Computed values

trigonal PbSn$_2$Se$_3$ (P-3m1) by HSE06 -> mean atomic volume 27.9 Å3/atom
Sn3Ge (I-42d) by GAM -> electronic DOS in a window of about ±0.2 eV centered on the Fermi energy 0.583 states/eV per atom
monoclinic SrPb$_5$Te$_6$ (C2/m) by r2SCAN -> mean atomic volume 35.5 Å3/atom
orthorhombic MgCu$_2$SiS$_4$ (Pmn2$_1$) by r2SCAN -> electron band mass 0.27 m_e